Computed values

crystal, symmetry, case, theory, off-center displacement of In (charge state +1) [Å]
ordered Hf₀.₅Zr₀.₅O₂, #65, substitutional In on the Zr site, DD-RSH-CAM, 0.20